formula & space group & system & theory & work function [eV] \\
\hline
tetragonal BaP2RhTi(100) surface & I-4m2 & 5.9 Å slab & DFT-PBEsol & 3.79 \\
AgCuTeO(100) slab & P4/nmm, no. 129 & 5.6 Å thick film & DFT-PBEsol & 4.99 \\